DFT results

Compound; Case; Theory; Remark; Activation barrier from the adsorbed reactant [eV]; Reverse activation barrier from the separately adsorbed products [eV]; Energy of the transition state relative to the gas-phase reactant [eV]; Energy of the transition state less that on the clean surface, both relative to the gas [eV]
reaction HCl* → Cl* + H* on Al/Ni-terminated NiAl(110) precovered with 8.5 Cl per nm²; A = 0.94 nm²; RPBE//rev-vdW-DF2; the barrier may be too high, as the path starts above the reactants' lowest state; 1.67; 0.80; 1.71; 1.40